DFT results

We ran DFT-r2SCAN on substitutional Nb on the C site in 4H-SiC (P6₃mc) (4H structure, niobium relaxes away from the quasi-cubic carbon site, net charge +2, 1 electron unpaired) and found that its Nb self-force constant along the softest principal axis is 16.6 eV/Å², its on-site force constant of Nb along the intermediate principal axis is 21.3 eV/Å² and its Nb self-force constant along the stiffest principal axis is 35.2 eV/Å².
We ran DFT-r2SCAN on substitutional Nb on the Sn site in rutile SnO₂ (P4₂/mnm) (charge state +1) and found that its Nb self-force constant along the softest principal axis is 18.2 eV/Å², its on-site force constant of Nb along the intermediate principal axis is 24.1 eV/Å² and its Nb self-force constant along the stiffest principal axis is 32.0 eV/Å².